DFT results

## RbH2PO4 (space group I-42d)
r2SCAN+D3 results
calculated lowest direct bandgap: 6.33 eV

## orthorhombic nickel(II) sulfate (NiSO₄) (space group Cmcm)
HSEsol results
calculated lowest direct bandgap: 5.15 eV